With r2SCAN+rVV10, we obtain for the reaction O-H* + SiMe3(NHSiMe3) → O-SiMe2(NHSiMe3)* + CH4 (first ligand exchange) on amorphous SiO2 with 4.1 OH per nm² (1.45 nm² cell) (remark: one patch of a glass that a learned potential made) a highest occupied level of the slab (before the step, relative to vacuum) of -8.14 eV, a lowest unoccupied level of the slab (before the step, relative to vacuum) of -1.94 eV, a highest occupied level of the slab (after the step, with any gaseous product gone, relative to vacuum) of -6.28 eV and a lowest unoccupied level of the slab (after the step, with any gaseous product gone, relative to vacuum) of -1.64 eV.

With r2SCAN+rVV10, we obtain for the etch step (*Ge)SiCl3 + HCl(g) → *GeH + SiCl4(g) (HCl breaking the last Si-Ge back bond; once the site has reacted with 2 HCl) on Cl/Si0.5Ge0.5(100)-(2×1) at a coverage of one Cl on each dimer atom (at the Si that starts bonded to Cl at 2.03, Cl at 2.03, Cl at 2.04 and Ge at 2.43 Å, whose 2.43 Å bond breaks, 1.22 nm² cell) (remark: includes the strain of a crowded layer; its k-points omit Γ, so the gap may be too wide; may include the relief of strain in an etched pit; one random arrangement of the alloy; other bonds change too) a highest occupied level of the slab (after the step, with any gaseous product gone, relative to vacuum) of -6.30 eV and a lowest unoccupied level of the slab (after the step, with any gaseous product gone, relative to vacuum) of -4.69 eV.

Calculations on the etch step (*Si)2CF2 + F2(g) → (*Si)CF3 + *SiF (F2 breaking the C-Si back bond; once the site has reacted with 1 F2; C in place of the reacting Si atom) on Si(100)-(2×1), with one F on each dimer atom (1.18 nm² cell) with r2SCAN+rVV10 (remark: its k-points omit Γ, so the gap may be too wide) yield a highest occupied level of the slab (before the step, relative to vacuum) of -6.80 eV, a lowest unoccupied level of the slab (before the step, relative to vacuum) of -5.36 eV, a highest occupied level of the slab (after the step, with any gaseous product gone, relative to vacuum) of -6.82 eV and a lowest unoccupied level of the slab (after the step, with any gaseous product gone, relative to vacuum) of -5.22 eV.

Calculations on the etch step (*N)3SiF + HF(g) + H2O(g) → (*N)2SiF2 + *NH + H2O(g) (HF breaking the Si-N back bond, with H2O as the proton's relay) on amorphous Si3N4 terminated with 4.3 F atoms and 4.3 NH groups per nm² (at the Si that starts bonded to F at 1.58, N at 1.73, N at 1.77 and N at 1.80 Å, whose 1.77 Å bond breaks, 1.16 nm² cell) with r2SCAN+rVV10 (remark: its edge-sharing tetrahedra may be unusually reactive; one patch of a glass that a learned potential made; one site of one small amorphous model; the surface is metastable, as it has a lower form) yield a highest occupied level of the slab (after the step, with any gaseous product gone, relative to vacuum) of -6.06 eV, a lowest unoccupied level of the slab (after the step, with any gaseous product gone, relative to vacuum) of -1.98 eV and a change in the cell's outward dipole (after the step, with any gaseous product gone, from the surface before the step) of 0.11 e Å.

Calculations on 4H-SiC(0001), with one H on each top Si atom (0.98 nm² cell) with HSE06-D3(BJ)//r2SCAN+rVV10 (remark: on the hexagonally stacked one of this polytype's two terraces) yield a highest occupied level of the slab (relative to vacuum) of -6.51 eV and a lowest unoccupied level of the slab (relative to vacuum) of -3.08 eV.

With r2SCAN+rVV10, we obtain for the etch step (*Ge)GeH3 + H(g) → *Ge• + GeH4(g) (H• breaking the last Ge-Ge back bond; once the site has reacted with 2 H2) on Ge(111) with a monolayer of H (one on each outermost Ge atom) (1.25 nm² cell) (remark: its k-points omit Γ, so the gap may be too wide) a highest occupied level of the slab (before the step, relative to vacuum) of -4.74 eV and a lowest unoccupied level of the slab (before the step, relative to vacuum) of -3.20 eV.

Calculations on a neutral In atom on Al's site in clean (0001) face of AlN in the (2×2) aluminum-adatom phase (1.00 nm² cell) with r2SCAN+rVV10 (remark: its k-points omit Γ, so the gap may be too wide) yield a highest occupied level of the slab (with In in the fifth atomic layer, relative to vacuum) of -4.46 eV and a lowest unoccupied level of the slab (with In in the fifth atomic layer, relative to vacuum) of -3.02 eV.

With r2SCAN+rVV10, we obtain for the reaction HfCl4 → HfCl3* + Cl* (dissociative adsorption) on adsorbate-free amorphous HfO2 (1.19 nm² cell) (remark: one patch of a glass that a learned potential made) a highest occupied level of the slab (before the step, relative to vacuum) of -7.09 eV, a lowest unoccupied level of the slab (before the step, relative to vacuum) of -2.84 eV and a change in the cell's outward dipole (at the transition state, from the surface before the step) of -0.52 e Å.